Calculated properties

C28H22CuN8O6 in P-1, (101) surface, ending in H (out of CuH6O2) over H (out of H2O), CH (out of C2H3), CN (out of C2N), N, C2H (out of C3H2), half a plane of C, CH, half a plane of C, N, CH (out of C3H2), C2N, C (out of C2N), CH2 (out of C2H3), C, CO, HO (out of H2O), CuH5O2 (out of CuH6O2) and H2O
functional: r2SCAN+rVV10
mean of the two principal surface stresses (tension positive): 0.1 N/m